{"formula": "splitting of SiICH3* into CH3* and SiI* on the Mo3Si(110) surface with silicon as the outermost layer", "xc": "RPBE//rev-vdW-DF2", "remark": "not checked against measurements", "reaction energy with each species adsorbed separately [eV]": 0.17}
{"formula": "a-Al2O3 (7.2 OH/nm²)", "case": "reaction O-H* + WF6 → O-WF5* + HF at a full inhibitor layer of bis(dimethylamino)dimethylsilane (bound by SiMe2(NMe2)2 + H* → SiC4H12N* + C2H7N; 1.8 per nm²), less one molecule per cell,, A = 1.11 nm² per cell", "xc": "r2SCAN+rVV10", "remark": "not checked against measurements; one patch of a glass that a learned potential made; other bonds change too; the slab has a lower form", "reaction energy before product desorption, relative to the separated reactants [eV]": -1.78, "energy of the separated products relative to the separated reactants [eV]": -0.98}
{"formula": "AlHCl2(ads) → AlCl2(ads) + H(ads) on the W(110) surface", "xc": "optB88-vdW//rev-vdW-DF2", "remark": "this method puts whole depositions too far uphill; a pose with a barely broken bond is lower", "reaction energy with each species adsorbed separately [eV]": 0.15}
{"formula": "the reaction OSiO* → SiO* + O* on Al/Rh-terminated RhAl(110)", "xc": "r2SCAN+rVV10//rev-vdW-DF2", "remark": "not checked against measurements", "reaction energy with each species adsorbed separately [eV]": 0.42}
{"formula": "hydroxylated monoclinic ZrO2(-111), with 4.5 bridging OH per nm²", "case": "reaction [C5H7O2]* + MoCl5 → Cl* + [C5H7O2]MoCl4* at a full inhibitor layer of acetylacetone (enol) (bound by Hacac + OH* → C5H7O2* + H2O; 3.0 per nm²), less one molecule per cell,, 1.33 nm² cell", "xc": "r2SCAN+rVV10", "remark": "not checked against measurements; other bonds change too; the reference layer relaxed to a lower form", "reaction energy before product desorption, relative to the separated reactants [eV]": -0.07}
{"formula": "reaction H2* + Br* → HBr* + H* on Si-terminated C54-TiSi2(111)", "xc": "RPBE//rev-vdW-DF2", "remark": "not checked against measurements", "reaction energy with each species adsorbed separately [eV]": 0.72}
{"formula": "a-Si3N4 (4.3 NH2/nm², 4.3 NH/nm²) after the reaction N-H* + MoF6 → N-MoF5* + HF", "case": "reaction MoF5* + H2 → MoHF4* + HF, A = 1.16 nm² per cell", "xc": "HSE06-D3(BJ)//r2SCAN+rVV10", "remark": "not checked against measurements; its edge-sharing tetrahedra may be unusually reactive; one patch of a glass that a learned potential made; the precursor's own reaction is doubtful; the slab has a lower form", "reaction energy before product desorption, relative to the separated reactants [eV]": 0.41, "energy of the separated products relative to the separated reactants [eV]": 1.07, "reaction energy from the separated reactants to the separated products, with the surface annealed [eV]": 0.54, "product desorption energy [eV]": 0.66}
{"formula": "dissociation AlH2(Me-amd)* → AlH2* + Me-amd* on the Al/Sc-terminated Al3Sc(111) surface", "case": "Me-amd: N,N'-dimethylacetamidinate", "xc": "rev-vdW-DF2", "remark": "this method puts whole depositions too far uphill", "reaction energy with each species adsorbed separately [eV]": -0.41}
{"formula": "silicon-rich hydrogenated amorphous silicon nitride (SiN:H) with 13% H (modelled as Si52N56H16)", "case": "reaction Si-N + HF → Si-F + H-N of one molecule with one Si-N bond, at one 1.78 Å bond picked for a low transition state, with the attacked Si bonded to 3 N and 1 Si, and the leaving N to 3 Si at angles of 103° and 113° to the bond", "xc": "r2SCAN on r2SCAN+rVV10 geometries", "remark": "the same calculation in r2SCAN+rVV10 missed its lab check on reaction energies; the glass is a bond-switching model; the attacked bond doesn't fully break", "reaction energy relative to the gas-phase molecule and the pristine glass (negative = exothermic) [eV]": -1.33}
{"formula": "the reaction Ru(tmm)* → Ru* + tmm* on Ru(0001)", "case": "tmm: trimethylenemethane", "xc": "rev-vdW-DF2", "remark": "this method puts whole depositions too far uphill", "reaction energy with each species adsorbed separately [eV]": -0.32}
{"formula": "cleavage of hydrogen from surface-bound COOH, with CO2 and H both staying adsorbed, on Al3Ta(110) terminated by aluminum", "xc": "RPBE//rev-vdW-DF2", "remark": "not checked against measurements", "reaction energy with each species adsorbed separately [eV]": 0.18}
{"formula": "CH2C(O)CHCCH* fragmentation step giving CH2C(O)CHC* + CH* on an Mo(110) slab", "xc": "rev-vdW-DF2", "remark": "not checked against measurements", "reaction energy with each species adsorbed separately [eV]": -0.28}
{"formula": "reaction Hf(N(CH3)2)* → Hf(CH3NCH2)* + H* on Hf/N-terminated HfN(100)", "xc": "r2SCAN+rVV10//rev-vdW-DF2", "remark": "this method puts whole depositions too far uphill; the program warned about an electronic state", "reaction energy with each species adsorbed separately [eV]": -0.28}
{"formula": "loss of one I atom from adsorbed AlI2 to the Al/Ir-terminated IrAl(110) surface, leaving AlI* and I*", "xc": "rev-vdW-DF2", "remark": "this method puts whole depositions too far uphill", "reaction energy with each species adsorbed separately [eV]": -0.50}
{"formula": "cleavage of chlorine from surface-bound SiBr3Cl, with SiBr3 and Cl both staying adsorbed, on TaSi2(10-12) terminated by silicon", "xc": "rev-vdW-DF2", "remark": "not checked against measurements", "reaction energy with each species adsorbed separately [eV]": -1.26}
{"formula": "hydrogen transfer from CH2CCHC(CH2)OH* to the Sc/Si-terminated ScSi(010) surface (c < a < b axis convention) to give CH2CCHC(CH2)O* and H*", "xc": "optB88-vdW//rev-vdW-DF2", "remark": "not checked against measurements", "reaction energy with each species adsorbed separately [eV]": -1.23}
{"formula": "the reaction CNH* → NH* + C* on Si-terminated Mo5Si3(110)", "xc": "r2SCAN+rVV10//rev-vdW-DF2", "remark": "not checked against measurements", "reaction energy with each species adsorbed separately [eV]": -0.68}
{"formula": "a-SiBCN containing 8 at.% H (Si28B24N54C8H10 cell)", "case": "reaction B-N + NH3 → B-NH2 + H-N of one molecule with one B-N bond, representative site, bond length 1.44 Å, first shell of attacked B: 2 N + 1 C, first shell of leaving N: 2 B + 1 Si at 98° and 129° to the bond", "xc": "PBE0-D3(BJ) on r2SCAN+rVV10 geometries", "remark": "the same calculation in r2SCAN+rVV10 missed its lab check on reaction energies; the glass is a bond-switching model; this glass's gap and easiest reactions may be those of defects; the attacked bond doesn't fully break", "reaction energy relative to the gas-phase molecule and the pristine glass (negative = exothermic) [eV]": -0.60}
{"formula": "SiClCH2CHCH2* → CH2CHCH2* + SiCl* on Ni/Si-terminated NiSi(111)", "xc": "optB88-vdW//rev-vdW-DF2", "remark": "not checked against measurements; the surface itself rearranges", "reaction energy with each species adsorbed separately [eV]": -0.66}
{"formula": "cleavage of hydrogen from surface-bound CH2CH, with CH2C and H both staying adsorbed, on NiSi2(111) terminated by silicon", "xc": "r2SCAN+rVV10//rev-vdW-DF2", "remark": "not checked against measurements", "reaction energy with each species adsorbed separately [eV]": 0.62}
{"formula": "a-SiO2 (4.1 OH/nm²)", "case": "reaction BuPO3H2 → O2P(OH)Bu* + H* (by O-H scission, opening one of the surface's Si-O bonds; BuPO3H2 = butylphosphonic acid), A = 1.45 nm² per cell", "xc": "ωB97M-V//r2SCAN+rVV10", "remark": "not checked against measurements; one patch of a glass that a learned potential made; the slab has a lower form", "reaction energy from the separated reactants to the adsorbed products, with the surface annealed [eV]": -1.48}
{"formula": "AlN(0001) with every outermost Al atom capped, 75% by NH2 and 25% by NH3", "case": "reaction N-H* + HfCl4 → N-HfCl3* + HCl, A = 1.00 nm² per cell", "xc": "r2SCAN+rVV10", "remark": "not checked against measurements; the polar slab has an unscreened field", "reaction energy before product desorption, relative to the separated reactants [eV]": -1.25, "energy of the separated products relative to the separated reactants [eV]": -0.80, "product desorption energy [eV]": 0.44}
{"formula": "the reaction CCCCC* → CCCC* + C* on Al-terminated θ-CuAl2(001)", "xc": "optB88-vdW//rev-vdW-DF2", "remark": "not checked against measurements; the surface itself rearranges", "reaction energy with each species adsorbed separately [eV]": 0.44}
{"formula": "bare TiN(100)", "case": "reaction Mo(MeCp)(CO)2(NO) → Mo(MeCp)(CO)2(NO)* (between the inhibitors; Mo(MeCp)(CO)2(NO) = dicarbonyl(methylcyclopentadienyl)(nitrosyl)molybdenum) at a full inhibitor layer of acetylacetone (enol) (bound by Hacac → C5H7O2* + ½ H2; 3.4 per nm²), less one molecule per cell,, 1.78 nm² cell", "xc": "rev-vdW-DF2//r2SCAN+rVV10", "remark": "not checked against measurements", "reaction energy before product desorption, relative to the separated reactants [eV]": -1.00}